Formula  Symmetry  Functional  Remark  Result
C17H19ClN2Ti  P-1, triclinic  HSE06 hybrid DFT  -  computed minimum direct band gap 2.54 eV; computed fundamental gap including spin–orbit effects 2.52 eV
ScK2F5  C2/m, monoclinic  HSE06 hybrid DFT  -  computed minimum direct band gap 9.28 eV; computed fundamental gap including spin–orbit effects 9.24 eV
C18H18N2O  P-1, triclinic  HSE06 hybrid DFT  -  computed minimum direct band gap 3.37 eV; computed fundamental gap including spin–orbit effects 3.37 eV
CeCsF5  Immm, orthorhombic  HSE06 hybrid DFT  -  computed minimum direct band gap 5.25 eV; computed fundamental gap including spin–orbit effects 5.07 eV; computed SOC-corrected minimum direct gap 5.11 eV
Hg2CdTe2Se  Cmc21  HSE06 hybrid DFT  -  computed minimum direct band gap 0.48 eV; computed fundamental gap including spin–orbit effects 0.24 eV; computed SOC-corrected minimum direct gap 0.24 eV
Cs2MoO2F4  Cmc21  HSE06 hybrid DFT  -  computed minimum direct band gap 5.28 eV; computed fundamental gap including spin–orbit effects 5.26 eV
GaBa12Si3S20  Pm, monoclinic  HSE06 hybrid DFT  -  computed minimum direct band gap 0.88 eV
C8H24Cl2N2Si4  P21/c, monoclinic  HSE06 hybrid DFT  -  computed minimum direct band gap 6.24 eV; computed fundamental gap including spin–orbit effects 6.24 eV
Eu2GeMoO8  I-4, tetragonal  HSE06 hybrid DFT  -  computed minimum direct band gap 3.10 eV
SnZnRb2Se4  I-42m, tetragonal  HSE06 hybrid DFT  -  computed minimum direct band gap 2.79 eV; computed fundamental gap including spin–orbit effects 2.61 eV; computed SOC-corrected minimum direct gap 2.65 eV
KCuF3 (potassium copper fluoride)  P4/mbm, tetragonal  HSE06 hybrid DFT  -  computed minimum direct band gap 4.46 eV
Pu4Na3O12  P-1, triclinic  r2SCAN meta-GGA  -  computed minimum direct band gap 0.68 eV; computed fundamental gap including spin–orbit effects 0.48 eV
PaKP2  R-3m, rhombohedral  HSE06 hybrid DFT  -  computed minimum direct band gap 2.16 eV; computed fundamental gap including spin–orbit effects 2.04 eV; computed SOC-corrected minimum direct gap 2.13 eV
Ta3HfLaO11  C2, monoclinic  HSE06 hybrid DFT  -  computed minimum direct band gap 5.11 eV; computed fundamental gap including spin–orbit effects 4.86 eV; computed SOC-corrected minimum direct gap 5.02 eV
Ti3Br7Cl  Cm, monoclinic  HSE06 hybrid DFT  -  computed minimum direct band gap 1.11 eV
InSc2Rb3S6  C2/m, monoclinic  HSE06 hybrid DFT  -  computed minimum direct band gap 3.10 eV; computed fundamental gap including spin–orbit effects 2.78 eV
CdCuAgSiS4  I-4, tetragonal  HSE06 hybrid DFT  -  computed minimum direct band gap 2.12 eV; computed fundamental gap including spin–orbit effects 2.09 eV
FeSbO4 (iron antimonate)  Cmmm, orthorhombic  HSE06 hybrid DFT  -  computed minimum direct band gap 3.23 eV; computed fundamental gap including spin–orbit effects 3.23 eV
CsSbBrF3  P-1, triclinic  HSE06 hybrid DFT  -  computed minimum direct band gap 5.03 eV; computed fundamental gap including spin–orbit effects 4.81 eV; computed SOC-corrected minimum direct gap 4.95 eV
C12H14O2S  P-1, triclinic  HSE06 hybrid DFT  -  computed minimum direct band gap 4.50 eV; computed fundamental gap including spin–orbit effects 4.41 eV
Aurivillius-phase barium bismuth tantalate  I4/mmm, tetragonal  GW (G₀W₀@r2SCAN)  -  computed minimum direct band gap 3.98 eV; Z_VBM 0.75; QP renormalization factor Z_CBM 0.82; computed fundamental gap including spin–orbit effects 3.15 eV; computed SOC-corrected minimum direct gap 3.46 eV
C8H12N2S2Zn2  Cmc21, orthorhombic  HSE06 hybrid DFT  -  computed minimum direct band gap 4.35 eV; computed fundamental gap including spin–orbit effects 4.28 eV
Cr2YHoO8  F222, orthorhombic  HSE06 hybrid DFT  4f levels left out  computed minimum direct band gap 2.31 eV
MoMgCa2N4  Pmn21, orthorhombic  HSE06 hybrid DFT  -  computed minimum direct band gap 3.61 eV; computed fundamental gap including spin–orbit effects 3.59 eV
C4H5IN4O2  P-1  HSE06 hybrid DFT  -  computed minimum direct band gap 3.51 eV; computed fundamental gap including spin–orbit effects 3.24 eV; computed SOC-corrected minimum direct gap 3.38 eV
Y3K3TeS8  R-3m, rhombohedral  HSE06 hybrid DFT  -  computed minimum direct band gap 2.64 eV; computed fundamental gap including spin–orbit effects 2.41 eV; computed SOC-corrected minimum direct gap 2.56 eV
FeCrO2F2  Pmm2  HSE06 hybrid DFT  -  computed minimum direct band gap 3.29 eV
Cr3WP6O24  P1, triclinic  HSE06 hybrid DFT  -  computed minimum direct band gap 2.06 eV; computed fundamental gap including spin–orbit effects 2.06 eV
CsMgRhF6  Imma  r2SCAN meta-GGA  -  computed minimum direct band gap 1.83 eV
BaSrMgSbAs  Cmc21  HSE06 hybrid DFT  -  computed minimum direct band gap 1.25 eV; computed fundamental gap including spin–orbit effects 1.17 eV; computed SOC-corrected minimum direct gap 1.17 eV
C12H17Cl3N2Pd  P-1  HSE06 hybrid DFT  -  computed minimum direct band gap 3.96 eV; computed fundamental gap including spin–orbit effects 3.87 eV
Rb3Nd2AcS6  C2/m  HSE06 hybrid DFT  4f levels left out  computed minimum direct band gap 3.56 eV